| formula | space group | method | result |
|---|---|---|---|
| Heusler Co2MnSb | Fm-3m | r2SCAN | PDOS(EF) of cobalt 3d orbitals per eV per atom of Co 0.16; PDOS(EF) of manganese 3d orbitals per eV per atom of Mn 0.14; PDOS(EF) of antimony 5s orbitals per eV per atom of Sb 0.031; PDOS(EF) of antimony 5p orbitals per eV per atom of Sb 0.18 |
| Sc-Pd compound Sc3Pd2 | P4/mmm | r2SCAN | PDOS(EF) of scandium 3d orbitals per eV per atom of Sc 0.73; PDOS(EF) of palladium 4d orbitals per eV per atom of Pd 0.18 |
| NH4Te2 | I-42m | r2SCAN+rVV10 | PDOS(EF) of nitrogen 2p orbitals per eV per atom of N 0.002; PDOS(EF) of hydrogen 1s orbitals per eV per atom of H 0.001; PDOS(EF) of tellurium 5s orbitals per eV per atom of Te 0.024; PDOS(EF) of tellurium 5p orbitals per eV per atom of Te 0.39 |
| titanium tantalum tin carbide (Ti3TaSn2C2) | P3m1 | r2SCAN | PDOS(EF) of titanium 3d orbitals per eV per atom of Ti 0.76; PDOS(EF) of tantalum 5d orbitals per eV per atom of Ta 0.70; PDOS(EF) of tin 5s orbitals per eV per atom of Sn 0.030; PDOS(EF) of tin 5p orbitals per eV per atom of Sn 0.20; PDOS(EF) of carbon 2p orbitals per eV per atom of C 0.056 |